Simulation summary

Formula & Space group & Case & Theory & Calculated E_gap [eV] \\
\hline
Y2Sc3InN6 & P3m1, no. 156 & - & PBEsol & 0.36 \\
SnSiS2Se2 & C2 & +1.5% biaxial strain in the (001) plane & HSE06@PBE & 2.58 \\
Mg3Al2N4 & C2/c, no. 15 & uniaxial strain ε = -3% along [001] & PBE & 2.76 \\
ordered Cd0.5Zn0.5Te & R3m, no. 160 & - & PBE & 0.82 \\